DFT results

formula & space group & theory & density of states within about 0.4 eV of the Fermi level [states/eV per atom] \\
\hline
ordered Mg$_{0.5}$Cd$_{0.5}$Y$_{3}$Si$_{2}$ & No. 123 & PBEsol & 0.832 \\